Simulation summary

wurtzite CdSe (space group P63mc) was studied in DFT-PBEsol (remark: doubtful), where its linear expansion coefficient α∥c at 300 K equals 2.509 ppm/°C. In the lab, it shows a linear thermal expansion coefficient of 2.9 10⁻⁶/K (hexagonal, along c).